Formula  Symmetry  System  Method  ⁶⁹Ga quadrupole coupling constant [MHz]  net unpaired spin inside the atomic Voronoi polyhedron [electrons]
wurtzite GaN  P63mc  Fe on Ga's site next to Ge on Ga's site, charge 0, spin 2, about C1 symmetry, nucleus: Ga with 4 N at 1.91 to 1.96 Å, 3.19 Å from the atom with the most spin  PBEsol on HSE06 geometries  -9.06  0.009
monoclinic gallium sesquioxide  -  nearest-neighbor Ge_Ga–N_O pair, charge +1, spin 1/2, on the Ga site with 4 O at a mean 1.84 Å and the O site with 3 Ga at a mean 1.87 Å, about C1 symmetry, nucleus: Ga with 3 O at 1.83 to 1.86 Å and 1 N at 1.91 Å, 1.91 Å from the atom with the most spin  DD-PBE0 on HSE06 geometries  16.9  -0.003